Simulation summary

DFT (r2SCAN) run on In7Ag (P-6m2, no. 187) (remark: doubtful: the cell and its end members may not have kept one structure) finished: enthalpy of mixing ΔH_mix with respect to pure P63/mmc silver and P63/mmc indium = 41.35 meV atom⁻¹